Calculated properties

trigonal Al3 Pt2 (No. 164), free-standing 2.08 nm thick (0001) film, atomic layers: 20, termination: Al on Pt (both faces), unrelaxed first interlayer spacing: 0.97 Å, temperature: 300 K, current direction: [1-100] by RPBE on rescaled r2SCAN geometries (remark: not checked against measurements) → ballistic conductance per width 12.3 G₀/nm, ballistic conductance per cross-sectional area 0.453 ×10¹⁵ S/m², ratio to the bulk's ballistic conductance per area 0.953, ratio to the bulk's conductivity (at the same constant relaxation time) 0.926
Ta2Si (I4/mcm), free-standing 0.41 nm thick (100) film, 4 atomic layers, both faces Si-terminated, 300 K, current along [010] by r²SCAN (remark: not checked against measurements) → ballistic conductance per width 2.83 G₀/nm, ballistic conductance per cross-sectional area 0.533 ×10¹⁵ S/m², ratio to the bulk's ballistic conductance per area 1.30, ratio to the bulk's conductivity (at the same constant relaxation time) 0.974
Al3Ir (P63/mmc), free-standing 0.39 nm thick (0001) film, 3 atomic layers, both faces Al-terminated and cut 1.32 Å above the next Al/Ir layer, 300 K, current along [11-20] by PBEsol on rescaled r2SCAN geometries (remark: not checked against measurements; very sensitive to the Fermi level; run without spin, though it may be magnetic) → ballistic conductance per width (Fermi level shifted by -0.2 eV) 2.39 G₀/nm, ballistic conductance per width (Fermi level shifted by -0.1 eV) 2.46 G₀/nm, ballistic conductance per width (Fermi level shifted by +0.1 eV) 5.71 G₀/nm, ballistic conductance per width (Fermi level shifted by +0.2 eV) 4.53 G₀/nm
cubic Al1 Os1 (No. 221), free-standing 1.91 nm thick (110) film, 9-monolayer film, J ∥ [001], 300 K by r²SCAN (remark: not checked against measurements) → ballistic conductance per width 28.4 G₀/nm, ballistic conductance per cross-sectional area 1.15 ×10¹⁵ S/m², ratio to the bulk's ballistic conductance per area 0.916, ratio to the bulk's conductivity (at the same constant relaxation time) 0.704
tetragonal NbAs (niobium arsenide) (No. 109), free-standing 0.68 nm thick (112) film, 6 atomic layers thick, different top and bottom surfaces, ordered adsorption of Cl (3.2 atoms/nm²) on the Nb-terminated top only, conduction along [11-1] at 300 K by RPBE on rescaled r2SCAN geometries (remark: not checked against measurements; functionals differ widely on its moments; very sensitive to the Fermi level) → ballistic conductance per width 0.984 G₀/nm, ballistic conductance per cross-sectional area 0.111 ×10¹⁵ S/m², ratio to the bulk's ballistic conductance per area 3.50, ratio to the bulk's conductivity (at the same constant relaxation time) 1.50, share of the ballistic conductance in the majority spin channel 41 %
TaC (Fm-3m), free-standing 2.97 nm thick (111) film, 23 atomic layers, both faces Ta-terminated, 300 K, current along [1-21] by PBEsol on rescaled r2SCAN geometries (remark: not checked against measurements) → ballistic conductance per width (Fermi level shifted by -0.2 eV) 23.0 G₀/nm, ballistic conductance per width (Fermi level shifted by -0.1 eV) 22.8 G₀/nm, ballistic conductance per width (Fermi level shifted by +0.1 eV) 20.4 G₀/nm, ballistic conductance per width (Fermi level shifted by +0.2 eV) 23.6 G₀/nm
TaSi2 (P6222), free-standing 1.13 nm thick (10-11) film, 29 atomic layers, both faces Si-terminated and cut 0.67 Å above the next Si layer, 300 K, current along [11-2-3] by r²SCAN (remark: not checked against measurements) → ballistic conductance per width (Fermi level shifted by -0.2 eV) 4.07 G₀/nm, ballistic conductance per width (Fermi level shifted by -0.1 eV) 3.86 G₀/nm, ballistic conductance per width (Fermi level shifted by +0.1 eV) 3.25 G₀/nm, ballistic conductance per width (Fermi level shifted by +0.2 eV) 2.53 G₀/nm
cubic RuSi (ruthenium monosilicide) (No. 221), free-standing 3.06 nm thick (100) film, 21 atomic layers thick, Si-terminated top and bottom, current in the [010] direction at 300 K by r²SCAN (remark: not checked against measurements) → ballistic conductance per width 19.1 G₀/nm, ballistic conductance per cross-sectional area 0.484 ×10¹⁵ S/m², ratio to the bulk's ballistic conductance per area 1.12, ratio to the bulk's conductivity (at the same constant relaxation time) 0.695
hexagonal Re (rhenium) (No. 194), free-standing 0.42 nm thick (10-11) film, conduction along [11-2-3] at 300 K, 4 layers of atoms, each face ending in Re and cut 0.35 Å above the layer beneath by r²SCAN (remark: not checked against measurements) → ballistic conductance per width 4.57 G₀/nm, ballistic conductance per cross-sectional area 0.841 ×10¹⁵ S/m², ratio to the bulk's ballistic conductance per area 0.603, ratio to the bulk's conductivity (at the same constant relaxation time) 0.271
tetragonal TaP (tantalum phosphide) (No. 109), free-standing 0.57 nm thick (001) film, 4 atomic layers thick, inequivalent surfaces, Ta-terminated top covered by an ordered nitrogen overlayer at 9 atoms nm⁻², T = 300 K, current ∥ the more conductive in-plane ⟨100⟩ axis by RPBE on rescaled r2SCAN geometries (remark: not checked against measurements) → ballistic conductance per width 6.49 G₀/nm, ballistic conductance per cross-sectional area 0.876 ×10¹⁵ S/m², ratio to the bulk's ballistic conductance per area 17.4, ratio to the bulk's conductivity (at the same constant relaxation time) 12.6
PtAl (P213), free-standing 1.22 nm thick (100) film, 10 atomic layers, both faces Al/Pt-terminated and cut 0.92 Å above the next Al/Pt layer, with 4.2 O atoms/nm² adsorbed in an ordered layer on the top face, 300 K, current along the more conductive in-plane <100> axis by r²SCAN (remark: not checked against measurements) → ballistic conductance per width (Fermi level shifted by -0.2 eV) 4.92 G₀/nm, ballistic conductance per width (Fermi level shifted by -0.1 eV) 4.64 G₀/nm, ballistic conductance per width (Fermi level shifted by +0.1 eV) 3.08 G₀/nm, ballistic conductance per width (Fermi level shifted by +0.2 eV) 3.74 G₀/nm
tetragonal MoSi2 (molybdenum disilicide) (No. 139), free-standing 1.19 nm thick (101) film, 12 atomic layers thick, terminated on each side by Si 0.99 Å above the next Mo plane before relaxation, ordered top-side O adsorption at 7.4×10¹⁴ atoms/cm², [1-1-1] transport at 300 K by RPBE on rescaled r2SCAN geometries (remark: not checked against measurements) → ballistic conductance per width (Fermi level shifted by -0.2 eV) 7.12 G₀/nm, ballistic conductance per width (Fermi level shifted by -0.1 eV) 6.29 G₀/nm, ballistic conductance per width (Fermi level shifted by +0.1 eV) 4.21 G₀/nm, ballistic conductance per width (Fermi level shifted by +0.2 eV) 3.68 G₀/nm
cubic Au (gold) (No. 225), free-standing 0.71 nm thick (111) film, slab of 3 atomic layers, ordered F adlayer (6.8 atoms/nm²) on the top surface, 300 K, transport along [10-1] by PBEsol on rescaled r2SCAN geometries (remark: not checked against measurements) → ballistic conductance per width 5.61 G₀/nm, ballistic conductance per cross-sectional area 0.615 ×10¹⁵ S/m², ratio to the bulk's ballistic conductance per area 0.669, ratio to the bulk's conductivity (at the same constant relaxation time) 0.471, ratio to the clean film's ballistic conductance (along the same crystal direction) 0.616
orthorhombic ZrSi2 (zirconium disilicide) (No. 63), free-standing 3.22 nm thick (010) film, atomic layers: 21, termination: Si on Zr (both faces), unrelaxed first interlayer spacing: 2.14 Å, temperature: 300 K, current direction: [100] by RPBE on rescaled r2SCAN geometries (remark: not checked against measurements) → ballistic conductance per width (Fermi level shifted by -0.2 eV) 15.6 G₀/nm, ballistic conductance per width (Fermi level shifted by -0.1 eV) 15.0 G₀/nm, ballistic conductance per width (Fermi level shifted by +0.1 eV) 15.7 G₀/nm, ballistic conductance per width (Fermi level shifted by +0.2 eV) 17.4 G₀/nm
tetragonal Al3 Hf1 (No. 139), free-standing 1.11 nm thick (001) film, tI8 D0₂₂ lattice, 5 layers thick, both surfaces Al-terminated, at 300 K, conduction along [110] by RPBE on rescaled r2SCAN geometries (remark: not checked against measurements) → ballistic conductance per width (Fermi level shifted by -0.2 eV) 6.33 G₀/nm, ballistic conductance per width (Fermi level shifted by -0.1 eV) 6.43 G₀/nm, ballistic conductance per width (Fermi level shifted by +0.1 eV) 6.68 G₀/nm, ballistic conductance per width (Fermi level shifted by +0.2 eV) 6.16 G₀/nm
cubic ZrN (zirconium nitride) (No. 225), free-standing 2.98 nm thick (100) film, 13-monolayer film, J ∥ [011], 300 K by RPBE on rescaled r2SCAN geometries (remark: not checked against measurements) → ballistic conductance per width 39.2 G₀/nm, ballistic conductance per cross-sectional area 1.01 ×10¹⁵ S/m², ratio to the bulk's ballistic conductance per area 0.911, ratio to the bulk's conductivity (at the same constant relaxation time) 0.838
cubic Al1 Sc1 (No. 221), free-standing 2.87 nm thick (100) film, 17 atomic layers thick, Al-terminated top and bottom, current in the [010] direction at 300 K by r²SCAN (remark: not checked against measurements) → ballistic conductance per width 13.3 G₀/nm, ballistic conductance per cross-sectional area 0.360 ×10¹⁵ S/m², ratio to the bulk's ballistic conductance per area 0.948, ratio to the bulk's conductivity (at the same constant relaxation time) 0.910
tetragonal Pt2Si (diplatinum silicide) (No. 139), free-standing 1.83 nm thick (112) film, 9-monolayer film, J ∥ [11-1], 300 K by RPBE on rescaled r2SCAN geometries (remark: not checked against measurements) → ballistic conductance per width 11.9 G₀/nm, ballistic conductance per cross-sectional area 0.498 ×10¹⁵ S/m², ratio to the bulk's ballistic conductance per area 0.634, ratio to the bulk's conductivity (at the same constant relaxation time) 0.447
Ru (P63/mmc), free-standing 0.68 nm thick (11-20) film, 5 atomic layers, with 5 Cl atoms/nm² adsorbed in an ordered layer on the top face, 300 K, current along [0001] by RPBE on rescaled r2SCAN geometries (remark: not checked against measurements; functionals differ widely on its moments) → ballistic conductance per width 7.60 G₀/nm, ballistic conductance per cross-sectional area 0.862 ×10¹⁵ S/m², ratio to the bulk's ballistic conductance per area 0.522, ratio to the bulk's conductivity (at the same constant relaxation time) 0.192, share of the ballistic conductance in the majority spin channel 50 %, ratio to the clean film's ballistic conductance (along the same crystal direction) 0.640
Pd2Al3 (P-3m1), free-standing 0.21 nm thick (11-20) film, 1 atomic layer, 300 K, current along [0001] by r²SCAN (remark: not checked against measurements) → ballistic conductance per width 3.70 G₀/nm, ballistic conductance per cross-sectional area 1.36 ×10¹⁵ S/m², ratio to the bulk's ballistic conductance per area 3.12, ratio to the bulk's conductivity (at the same constant relaxation time) 2.95
tetragonal NbP (niobium phosphide) (No. 109), free-standing 0.66 nm thick (112) film, 6 atomic layers thick, different top and bottom surfaces, ordered adsorption of O (3.4 atoms/nm²) on the Nb-terminated top only, conduction along [11-1] at 300 K by RPBE on rescaled r2SCAN geometries (remark: not checked against measurements) → ballistic conductance per width (Fermi level shifted by -0.2 eV) 1.94 G₀/nm, ballistic conductance per width (Fermi level shifted by -0.1 eV) 1.95 G₀/nm, ballistic conductance per width (Fermi level shifted by +0.1 eV) 2.20 G₀/nm, ballistic conductance per width (Fermi level shifted by +0.2 eV) 2.39 G₀/nm